Computed values

Task: estimate the r2SCAN+rVV10 result for the band of the Si-C stretch of CH2 bonded to C and Si (mixed with the skeletal bend at Si bonded to C, two Cl and O; one mode per cell) at the reacting site before the step O-H* + O-Si(nPr)Cl2* → (O)2Si(nPr)Cl* + HCl (earlier: Si(nPr)Cl3 binds at O-H and loses Cl as HCl) on a-SiO₂ (4.1 OH/nm²) (slab model with a cell area of 1.5 nm²) (remark: not checked against measurements; one small patch, and a learned potential made the glass).
Answer: infrared intensity (per cell, field normal to the surface) 20 km/mol